Calculated properties

Crystal & Space group & Functional & Result \\
\hline
SrAuO₂ & R3̄m, rhombohedral & MACE-MPA-0 (machine-learned potential) & Voigt–Reuss–Hill shear modulus 17.41 GPa; Hill-averaged Young's modulus 46.96 GPa; elastic tensor component C11 74.83 GPa; elastic tensor component C12 30.44 GPa; elastic tensor component C13 37.08 GPa; elastic tensor component C33 121.1 GPa \\
Co₃Ag₇ & C2/m, monoclinic & EAM (force field) & Voigt–Reuss–Hill shear modulus 46.63 GPa; Hill-averaged Young's modulus 125.1 GPa; Poisson's ratio from the Hill-averaged bulk and shear moduli 0.342; polycrystalline longitudinal sound velocity 4.385 km s⁻¹; transverse sound velocity vt of the polycrystalline aggregate 2.151 km s⁻¹; Debye temperature from elastic constants 289.4 K \\